We ran DFT (r2SCAN) on Cu3HgS3 (P-4m2) (no spin) and found that its calculated band gap is 0.0 eV.
We ran an optimally tuned hybrid with spin-orbit coupling on KTl2AlF6 (Fm-3m) and found that its calculated band gap is 8.1 eV.